First-principles data

| Compound | Symmetry | Case | Theory | Remark | Result |
|---|---|---|---|---|---|
| bare Ir(111) | - | I atom (bonded to H, and to Ir of the surface) of intact adsorbed HI, coverage 0.98 per nm² | r2SCAN ΔSCF on r2SCAN+rVV10 geometries | its lab check passed, but had no case like this; at best metastable, as a reacted form is lower | E_B(I 3d5/2) (E_F = 0, calibrated to one experimental line) 620.77 eV |
| isolated S adatom on Os(0001) | - | - | r2SCAN+rVV10 | - | adatom–Os bond length (shortest) at the most stable site 2.34 Å; height above the topmost atom of the clean surface at the most stable adsorption site 1.71 Å; Bader charge in the ground-state adsorption site -0.48 e; absolute value of the Hirshfeld-projected spin moment on the adatom, most stable site 0.00 μ_B; hcp versus fcc hollow energy difference, hcp minus fcc -0.068 eV |
| an extra Sn atom in amorphous Ru50Zr50 | - | relaxed from the largest voids, mean over sites | RPBE on r2SCAN geometries | not checked against measurements; a learned potential made the glass | solution energy with respect to elemental bulk Sn -0.24 eV |
| hafnium nitride | No. 225 | Sc diffusing by the vacancy mechanism, substitutional on the Hf site, paired with a Hf vacancy, chemical potentials limited by the elemental phases or spontaneous vacancy formation, competing compounds neglected | r²SCAN | this method missed its lab check; diffusion in real samples may be far faster | activation energy for diffusion including vacancy formation in the hafnium-rich limit 5.60 eV; activation energy for diffusion including vacancy formation in the nitrogen-rich limit 4.71 eV |
| β-Ga2O3 | C2/m | Hf on Ga's site next to Li on Ga's site, charge +1, spin 1, on the Ga site with 4 O at a mean 1.84 Å and the Ga site with 6 O at a mean 2.00 Å, about C1 symmetry, nucleus: Hf with 6 O at 2.02 to 2.15 Å, part of the defect, 4.85 Å from the atom with the most spin | HSE06 | the isotropic part lacks core polarization | ¹⁷⁷Hf principal hyperfine coupling constant (smallest in magnitude) 0.00 MHz; principal component of A(¹⁷⁷Hf) with the second-largest magnitude -0.05 MHz; ¹⁷⁷Hf HFC principal value A_ii (greatest in magnitude) -0.06 MHz |
| calcium and tantalum co-doped tetragonal-phase HfO₂ (P42/nmc), at 6.25% and 12.5% of cation sites, respectively | - | unstressed, disorder represented by a single Hf₂₆Ta₄Ca₂O₆₄ quasirandom cell | HSE06 | not checked against measurements; the tetragonal cell is distorted, and is tetragonal only on average | calculated energy band gap (counting any defect levels) 5.5 eV |
| monoclinic-phase (001) HfO₂ on top of a-SiO₂ | - | O atom (bonded to 1 H at 0.96 Å, 1 Si at 1.69 Å and 1 Hf at 2.40 Å; bonded to the added H; 1.0 Å into the amorphous SiO2 from the interface) at an O vacancy with added 2 H (charge +4; 0.5 Å into the amorphous SiO2 from the interface) in a stack | r2SCAN ΔSCF on HSE06 geometries | atoms' shifts narrowly missed their lab check; one small model of the interface; atoms move off their sites; the passivant doesn't stay bonded at the defect | change in the same atom's O 1s binding energy on introducing the defect 4.38 eV |
| amorphous Si₂₈B₆P₄O₇₅ (BPSG, 3 B : 2 P : 14 Si) | - | reaction B-O + HBr → B-Br + H-O of one molecule with one B-O bond, in the reaction product of one representative 1.35 Å bond between the attacked B, bound to 3 O, and the leaving O, bridging 1 B and 1 Si at 142° | r2SCAN+rVV10 | the glass is a bond-switching model | distance between the attacked B and the leaving O 2.68 Å; r(B_attacked–Br_molecule) 1.92 Å; internuclear distance r from the transferred H to the Br of the attacking molecule 3.85 Å; distance between the leaving O and the transferred H 0.97 Å |